hybrid DFT (HSE06) gives a vanadium atom occupying a Zr lattice site in m-ZrO2 (charge +2, spin 1/2, about C1 symmetry, nucleus: Zr with 7 O at 2.01 to 2.32 Å, 2.15 Å from the atom with the most spin) (remark: not checked against measurements; a lower, rearranged state exists) a C_Q(⁹¹Zr) of -25.8 MHz and an EFG asymmetry (V_xx − V_yy)/V_zz of 0.83.